Computed values

Formula  Space group  System  Theory  Remark  Result
wurtzite GaN  P6₃mc  N-on-Ga antisite defect, M_tot = 0 μ_B at q = 0, M_tot = 1 μ_B at q = -1, metastable state at q = 0  r2SCAN  -  generalized coordinate change ΔQ, charge states 0/-1 2.40 amu^½ Å; maximum atomic displacement between charge states 0 and -1 0.36 Å
alpha-quartz SiO2  P3221  interstitial Ir, net spin 1 μB at charge 0 and 0 μB at charge -1  HISS  -  generalized coordinate change ΔQ, charge states 0/-1 6.35 amu^½ Å; maximum atomic displacement between charge states 0 and -1 0.38 Å
zinc-blende Si₀.₅Ge₀.₅  -  Ge vacancy defect, ordered alloy, total magnetic moment 1 μB for q = -1 and 2 μB for q = -2  r2SCAN  the same atoms are lower as another defect; the spin is unsure  generalized coordinate change ΔQ, charge states -1/-2 3.07 amu^½ Å; maximum atomic displacement between charge states -1 and -2 0.18 Å
O_i near the a-HfO₂/a-In₃GaZn₂O₈ interface  -  charge-dependent bonding (+2: 3 Hf + 1 O, -2: 3 Hf), 2.8 Å within a-HfO₂ from interface 1  HSE06  one site in one model; one charge is only metastable; the glass itself may hold the carrier; the defect moves or rebonds away from this site; this method missed its lab check; includes rebonding  offset ΔQ of the potential energy minima in the configuration coordinate diagram, +2/0 10.4 amu^½ Å
baddeleyite-type HfO₂  -  pair made of O-site F and a H interstitial, O site with 3 Hf ligands, mean bond length 2.08 Å, net spin moment 0 μB when the charge is 0 and 1 μB when it is -1  DD-r²SCAN  one charge is never the lowest (negative U)  generalized coordinate change ΔQ, charge states 0/-1 2.50 amu^½ Å; maximum atomic displacement between charge states 0 and -1 0.20 Å
beta-Si₃N₄  -  pair made of a Si-on-N antisite defect and a N vacancy defect, first N site 3-coordinate by Si, mean 1.73 Å, second N site 3-coordinate by Si, mean 1.74 Å, spin-only moments 0 μB (charge +2) and 1 μB (charge +1), charge +2 in a higher-lying local minimum  HISS  -  generalized coordinate change ΔQ, charge states +2/+1 2.16 amu^½ Å; maximum atomic displacement between charge states +2 and +1 0.27 Å
interstitial hydrogen near the interface between Si₃N₄ and Si(001)  -  1.0 Å into Si from interface 1, 1 N bond(s) at q = +1, 1 Si bond(s) at q = -1  HSE06  one site in one model; this method missed its lab check; includes rebonding  offset ΔQ of the potential energy minima in the configuration coordinate diagram, +1/-1 5.3 amu^½ Å
InGaZnO₄  P2/m  O-site Se, cation-ordered structure, O site coordinated by 2 Ga + 2 Zn, average distance 2.03 Å, total magnetic moment 1 μB for q = +1 and 0 μB for q = 0, metastable configuration for q = 0  HISS  one charge is never the lowest (negative U)  generalized coordinate change ΔQ, charge states +1/0 2.85 amu^½ Å; maximum atomic displacement between charge states +1 and 0 0.22 Å
4H-SiC  -  pair made of C-site O and a Si vacancy defect, at the h site of C and the k site of Si, spin moment 2 μB in charge state 0 and 1 μB in charge state -1  DD-r²SCAN  -  generalized coordinate change ΔQ, charge states 0/-1 0.72 amu^½ Å; maximum atomic displacement between charge states 0 and -1 0.06 Å
monoclinic ZrO₂  -  O-site S, O site with 3 Zr ligands, mean bond length 2.09 Å, net spin moment 1 μB when the charge is +1 and 0 μB when it is 0  DD-r²SCAN  it has rearranged away from the named sites; one charge is never the lowest (negative U)  generalized coordinate change ΔQ, charge states +1/0 2.80 amu^½ Å; maximum atomic displacement between charge states +1 and 0 0.36 Å
diamond cubic Si  -  Be interstitial, M_tot = 1 μ_B at q = +1, M_tot = 0 μ_B at q = 0, metastable state at q = 0  HSE06  -  generalized coordinate change ΔQ, charge states +1/0 0.79 amu^½ Å; maximum atomic displacement between charge states +1 and 0 0.04 Å
zinc-blende InP  F-43m  Ga on P's site, net spin 0 μB at charge +4 and 1 μB at charge +3, in a metastable form at charge +3  r2SCAN  it has rearranged away from the named sites; one charge is never the lowest (negative U)  generalized coordinate change ΔQ, charge states +4/+3 5.38 amu^½ Å; maximum atomic displacement between charge states +4 and +3 0.42 Å
monoclinic Ga₂O₃  -  O-site C, O site with 3 Ga ligands, mean bond length 1.87 Å, net spin moment 1 μB when the charge is +1 and 0 μB when it is 0  HISS  one charge is never the lowest (negative U)  generalized coordinate change ΔQ, charge states +1/0 2.59 amu^½ Å; maximum atomic displacement between charge states +1 and 0 0.20 Å
cubic BAs  F4̄3m  B vacancy defect, M_tot = 3 μ_B at q = 0, M_tot = 2 μ_B at q = -1  HSE06  the spin is unsure  generalized coordinate change ΔQ, charge states 0/-1 1.79 amu^½ Å; maximum atomic displacement between charge states 0 and -1 0.09 Å
H_i near the a-Al₂O₃/a-In₃GaZn₂O₈ interface  -  3.6 Å from interface 2 in a-In₃GaZn₂O₈, bonded to 1 O for q = +1 and to 1 In + 1 Zn for q = -1  HSE06  one site in one model; one charge is only metastable; the glass itself may hold the carrier; this method missed its lab check; includes rebonding  offset ΔQ of the potential energy minima in the configuration coordinate diagram, +1/-1 13.8 amu^½ Å
diamond-cubic Ge  -  substitutional Ti atom, M_tot = 1 μ_B at q = -1, M_tot = 2 μ_B at q = -2, metastable state at q = -1  HISS  it has rearranged away from the named sites; a lower state was found; this level is far from its measurements  generalized coordinate change ΔQ, charge states -1/-2 1.76 amu^½ Å; maximum atomic displacement between charge states -1 and -2 0.10 Å
Ga on Hf's site near the interface of amorphous HfO2 on amorphous InGaZn4O7  -  0.7 Å into the amorphous HfO2 from interface 1, at a site bonded to 5 O  HSE06  one site in one model; a metastable level; the glass itself may hold the carrier; this method missed its lab check; includes rebonding  offset ΔQ of the potential energy minima in the configuration coordinate diagram, +1/0 6.0 amu^½ Å
wurtzite ZnO  -  Zn-site Ag, M_tot = 1 μ_B at q = 0, M_tot = 0 μ_B at q = -1  r2SCAN  -  generalized coordinate change ΔQ, charge states 0/-1 3.26 amu^½ Å; maximum atomic displacement between charge states 0 and -1 0.23 Å
V_O near the a-Al₂O₃/a-InGaZn₄O₇ interface  -  distance to interface 1 = 3.7 Å, in a-InGaZn₄O₇, nearest neighbors 1 × In, 3 × Zn  HSE06  one site in one model; the glass itself may hold the carrier; not converged with the cell's size; a lower structure may be missing; this method missed its lab check; includes rebonding  offset ΔQ of the potential energy minima in the configuration coordinate diagram, +2/0 23.0 amu^½ Å
cubic diamond (C)  -  substitutional Fe atom, M_tot = 0 μ_B at q = 0, M_tot = 1 μ_B at q = -1  r2SCAN  -  generalized coordinate change ΔQ, charge states 0/-1 0.84 amu^½ Å; maximum atomic displacement between charge states 0 and -1 0.10 Å
sapphire (Al₂O₃)  -  interstitial O, M_tot = 0 μ_B at q = 0, M_tot = 1 μ_B at q = -1  DD-r²SCAN  one charge is never the lowest (negative U)  generalized coordinate change ΔQ, charge states 0/-1 2.84 amu^½ Å; maximum atomic displacement between charge states 0 and -1 0.32 Å
ZB GaAs  -  Ir interstitial, M_tot = 1 μ_B at q = +2, M_tot = 2 μ_B at q = +1  r2SCAN  the spin is unsure  generalized coordinate change ΔQ, charge states +2/+1 1.82 amu^½ Å; maximum atomic displacement between charge states +2 and +1 0.07 Å
an O vacancy near the interface of monoclinic HfO2(001) on amorphous SiO2  -  4.8 Å into the amorphous SiO2 from interface 1, at a site bonded to 2 Si  HSE06  one site in one model; this method missed its lab check; includes rebonding  offset ΔQ of the potential energy minima in the configuration coordinate diagram, +2/0 13.5 amu^½ Å
H_i near the a-HfO₂/a-In₂O₃ interface  -  on the a-In₂O₃ side, 1.7 Å from interface 2, bonds: 1 O at charge +1, 2 In at charge -1  HSE06  one site in one model; one charge is only metastable; this method missed its lab check; includes rebonding  offset ΔQ of the potential energy minima in the configuration coordinate diagram, +1/-1 16.8 amu^½ Å